Calculated properties

α-cristobalite SiO2(101) with 4.9 single silanols per nm², band of the torsion of OH bonded to Si (mixed with the bend of OH bonded to Hf; the lower in wavenumber of 2 such; one mode per cell) at the reacting site after the step Hf-O-H* + InMe3 → Hf-O-InMe2* + CH4 (earlier: HfCl4 binds at O-H and loses Cl as HCl, then H2O replaces the grafted group's Cl with OH, releasing HCl (three times)), 1.6 nm² cell
functional: r2SCAN+rVV10
remark: the product may have lower forms
contrib. of named motion to band: 74 %